DFT results

(100) α-cristobalite-like CO2 surface, 6.1 Å film
functional: HSE06@PBE
calculated band gap: 7.2 eV

PbSi2Ge3 in Cm
functional: PET-OMat-S (machine-learned potential)
volume: 25 Å³/atom

Al6Te3Se2S, sheet
functional: LAK
remark: doubtful
electron affinity: 3.3 eV

(100) BaLiTeF surface in P4/nmm, 8.9 Å film
functional: SevenNet-l3i5+D3(BJ) (machine-learned potential)
surface energy: 0.7 J/m2

lanthanum manganese silicide LaMnSi in P4/nmm, indium-on-silicon substitution (In_{Si}), 25% In
functional: r2SCAN meta-GGA
remark: doubtful: it relaxed to a cell whose proportions differ from the given one's by over 8%
density of states within about 0.4 eV of the Fermi level: 0.608 states/eV per atom
spin polarisation near the Fermi level: -21.34 %
net spin moment of the cell: 14.67 μB
largest spin moment on one atom: 3.820 μB

(010) PtNiGeSi surface in Pmc21, 17.9 Å film
functional: DFT (PBE)
surface energy: 1.7 J/m2

(10-11) hcp Rh surface, 10.3 Å film
functional: RPBE
work function: 5.0 eV
measured: Rh (fcc, Fm-3m): work function 4.98 eV (298 K)

indium gallium aluminum phosphide InGaAlP3 in P3m1, (11-20) surface, 7.9 Å film
functional: DFT (PBEsol)
surface energy: 0.8 J/m2

trigonal Te, arsenic substitutional (As_{Te}), 1 in 27
functional: DFT-LDA
calculated gap between filled and empty levels: 0.000 eV

α-GaF3
functional: HSE06 hybrid DFT
calculated band gap: 6.9 eV
measured: band gap 9.8 eV

Hf-Zr compound HfZr3 in P-6m2, (11-20) surface, 9.5 Å film
functional: DFT (PBEsol)
work function: 3.2 eV

chromium molybdenum silicide CrMo5Si2 in P-4m2
functional: MACE-MPA-0 (machine-learned potential)
shear modulus (Hill average): 115.2 GPa
Young's modulus (Hill average): 302.5 GPa
highest zone-centre vibration of the computed cell: 331.8 cm⁻¹
energy of mixing from Cr3Si and Mo3Si in the Pm-3n structure: 30.60 meV/atom
Poisson's ratio (Hill average): 0.312
longitudinal speed of sound in a polycrystal: 7.093 km/s

1T-SnSe2 in P-3m1, sheet, 2 layers
functional: HSE06@PBE
ionization energy: 6.4 eV

2H-SnS2 in P-3m1, sheet, 3 layers
functional: r2SCAN+D3(BJ)
ionization energy: 7.0 eV
measured: SnS2 (P-3m1): ionisation energy 6.44 eV (single crystal, 300 K, slight surface contamination, possible band bending, XPS)

(001) GeO2 surface in Pa-3, 4.8 Å film
functional: r2SCAN meta-GGA
ionization energy: 7.9 eV

L12 LaPb3 in Pm-3m
functional: DFT (PBE)
lattice constant a: 4.976 Å
density: 10.25 g/cm³
mean distance to the nearest neighbour: 3.519 Å
mean distance from Pb to its 12 nearest neighbours: 3.519 Å
measured: a = 4.893 Å (cubic)

In2GaB3N3P3 in P31m, neutral gallium on the indium site (Ga_{In}), 36-atom cell
functional: optB88-vdW
calculated gap between filled and empty levels: 0.067 eV

Ti2NP in R-3m
functional: DFT (PBEsol)
remark: doubtful: the average over energy may be far from the value at the Fermi level itself, and can even change the other way
density of states within about 0.4 eV of the Fermi level: 0.448 states/eV per atom

Hf2TiCN2 in P-3m1, Sn substituting for Ti, 1 in 4
functional: LDA (VWN)
density of states within about 0.4 eV of the Fermi level: 0.361 states/eV per atom

(110) rock salt ScN surface in Fm-3m, 9.6 Å film
functional: optB88-vdW
ionization energy: 3.7 eV

(0001) hcp Zr surface, 15.4 Å film
functional: DFT (PBE)
work function: 4.2 eV
measured: Zr (P63/mmc): work function 4.05 eV (thermionic)

In6Ga2PAs7 in Pm, magnesium-on-gallium substitution (Mg_{Ga}) (next to 3 As and 1 P), 1 in 4
functional: r2SCAN+rVV10
substitution energy: 0.2 eV

SbAsI6 in R3
functional: DFT-LDA
volume: 37 Å³/atom

Ga4AlP3Sb2 in Cm
functional: DFT-LDA
volume: 23 Å³/atom